r2SCAN run on C on Ga's site with added H near the interface of Si3N4 on the polar faces of GaN, Ga-face GaN(0001)/Si3N4, interface no. 1, 0.5 Å on the GaN side (remark: one site in one model; not checked against measurements) finished: Eb,H (positive if bound) w.r.t. interstitial H 4.9 Å into GaN at EF = EV(GaN) = 1.31 eV, H binding energy, interstitial reference 4.9 Å into the GaN (positive = bound), EF at the GaN midgap = 1.31 eV
r²SCAN + T-matrix and Boltzmann transport run on corundum-type Ga2O3, point defect F_i, charge state -1, free-carrier scattering neglected, defect concentration 1 × 10²⁰ cm⁻³ (remark: this method missed its lab check on dopants that give free carriers; the defect's scattering is probably a little low) finished: average inverse phonon lifetime due to defects at 1.5 THz = 0.67 ns⁻¹, average inverse phonon lifetime due to defects at 2 THz = 2.1 ns⁻¹, average inverse phonon lifetime due to defects at 3 THz = 16 ns⁻¹, average inverse phonon lifetime due to defects at 4 THz = 68 ns⁻¹, average inverse phonon lifetime due to defects at 6 THz = 88 ns⁻¹, average inverse phonon lifetime due to defects at 8 THz = 80 ns⁻¹
HSE06 run on t-ZrO2 (P42/nmc) co-doped on the anion sublattice with 1.56% N and 1.56% Cl, no applied stress or strain, modeled with a Zr32O62NCl cell (remark: not checked against measurements; the tetragonal cell is distorted, and is tetragonal only on average) finished: minimum pseudocubic lattice parameter = 5.114 Å, median of the three pseudocubic lattice parameters = 5.129 Å, largest of the three pseudocubic cell lengths = 5.233 Å
r²SCAN+rVV10 run on SF6 on clean β-Si3N4(0001), coverage 0.67 per nm², reacted: split into SF2 (on N) and 4 × F (on Si), 4 S-F bonds opened (remark: not checked against measurements; the surface is metastable, as it has a lower form; other products may be lower) finished: reactive adsorption energy relative to the gas-phase molecule (negative = exothermic) = -13.29 eV
PBE0-D3(BJ)/SMD//B3LYP-D4 run on Si–O bond cleavage in Si(OSiH3)F2-OSiH3 (a cluster model of SiO2) by H2F3⁻ in aqueous solution, 3 additional explicit water molecules, 1 M etchant, associative mechanism (remark: this method missed its lab check) finished: free energy of adduct intermediate IM3 with respect to the isolated reactants at 25 °C = 11.9 kJ mol⁻¹
TASK on r²SCAN+rVV10 geometries run on shorted FeCAP made of (001)-oriented Pca21 Hf0.5Zr0.5O2 and (111)-oriented, titanium-terminated TiN electrodes, 8 cation planes, ordered alloy model, TiN in the rock-salt structure strained to fit the film, abrupt interfaces with a single polar domain, P counted from cubic fluorite, top-interface first electrode plane with its metal swapped for Al, polarized away from the top interface (remark: the same calculation in HSE06 missed its lab check; the film became distorted at an interface) finished: electron Schottky barrier height with polarization pointing away from the interface = 1.07 eV, n-type SBH (polarization into the interface) = 0.48 eV, Φp (P pointing away from the interface) = 4.24 eV, Φp (P pointing toward the interface) = 4.83 eV
optB86b-vdW on r²SCAN geometries run on Mo3Si [Pm-3n], point defect In_Mo (remark: not checked against measurements) finished: In impurity formation energy, referenced to bulk In and bulk Mo = 3.28 eV
harmonic transition-state theory on r²SCAN+rVV10//rev-vdW-DF2 run on Ni adatom formation via Ni(CH3N(CH2)CH2CH2N(CH3)CH3)* → Ni* + CH3N(CH2)CH2CH2N(CH3)CH3* on the Al-terminated (10-11) face of Ni2Al3 (remark: the same calculation in rev-vdW-DF2 missed its lab check on barriers; the surface itself rearranges; a lower minimum than the products' lies just after the saddle) finished: 300 °C reverse rate constant per site at unit coverages, log10(k/s⁻¹) = 3.8
r²SCAN+rVV10//rev-vdW-DF2 run on decomposition of surface-bound SiH2SiH2 to 2 surface-bound SiH2 fragments on cobalt/silicon-terminated CoSi2(110) (remark: not checked against measurements) finished: ΔEr (each adsorbed species calculated separately) = 0.36 eV
r²SCAN ΔSCF run on bixbyite Y2O3, Al_Y-Ge_Y complex, charge -1, on the Y site with 6 O at 2.25 to 2.33 Å and the Y site with 6 O at 2.28 Å, atom: Al with 4 O at 1.80 to 1.89 Å, part of the defect (remark: such values missed their lab check, which had only other elements) finished: Al 2p core-level binding energy shift relative to substitutional Al on the Y site in charge state 0 = -0.63 eV, Al 2p initial-state CLS vs. Al_Y (q = 0) = -0.65 eV, final-state relaxation contribution to the Al 2p BE shift (reference: Al on the Y sublattice at charge 0) = 0.02 eV
LAK on r²SCAN geometries run on amorphous mixed oxide of indium, gallium and zinc in the atomic proportions 2:1:3, O atom (bonded to 1 In and 3 Zn; 3.34 Å from the defect) at an O vacancy (charge 0; the missing O was bonded to 1 In and 3 Zn; nearest metals In at 1.4 Å, Zn at 1.9 Å, Zn at 2.0 Å, Zn at 2.2 Å and Zn at 3.2 Å) (remark: such values missed their lab check; a learned potential made the glass; the sign means little, as η is near 1) finished: electric quadrupole coupling constant C_Q of the O-17 nucleus = 0.85 MHz
RPBE//rev-vdW-DF2 run on reaction Al(acac)I* → AlI* + acac* on Al-terminated NiAl(100), acac: acetylacetonate finished: activation barrier relative to the adsorbed reactant = 0.67 eV
DD-r²SCAN run on bixbyite In2O3 [Ia-3], point defect Te_O, total magnetic moment 0 μB for q = +4 and 1 μB for q = +3 (remark: it has rearranged away from the named sites; one charge is never the lowest (negative U)) finished: total mass-weighted distortion ΔQ (+4/+3) = 4.60 amu^½ Å, ΔR_max between charge states +4 and +3 = 0.34 Å
RPBE-D3//r²SCAN+rVV10 run on OH adsorbed on Br-terminated Si(100)-(2×1) with one Br per dimer atom, intact molecule, surface coverage 0.85 nm^-2 (remark: not checked against measurements; a bond of the surface opens) finished: electronic adsorption energy ΔE_ads, exothermic negative = -2.30 eV
PBEsol ΔSCF on r²SCAN geometries run on amorphous ZrO2 sandwiched between two Pt(111) electrodes, O atom (bonded to 3 Zr at 2.02 to 2.52 Å; 4.4 Å into the amorphous ZrO2 from the electrode's outer plane) in a stack (remark: atoms' shifts narrowly missed their lab check; one small model of the interface; the oxide's binding energies are probably too high) finished: O 1s CEBE (zero at EF, scale calibrated to one measured line) = 529.06 eV
rev-vdW-DF2//r²SCAN+rVV10 run on CuCl2 (001), reaction Cu* + Cl* + H2O(g) → Cu(OH)* + HCl(g) at a top Cu atom (originally bonded to 4 Cl), 1.67 nm² surface cell (remark: not checked against measurements; a lower magnetic state may exist; its electronic state is in doubt) finished: energy change on ligand uptake = 0.49 eV